First-principles data

HSE06 on r2SCAN geometries gives AlP (F-43m) with C on 6.25% of the P sites (1.5×10²¹ cm⁻³) (periodic array of neutral dopants, at the undoped r2SCAN lattice, no spin-orbit coupling) (remark: not checked against measurements) an E_V − E_F of 0.205 eV and a conduction band edge energy measured from the Fermi level of 2.431 eV.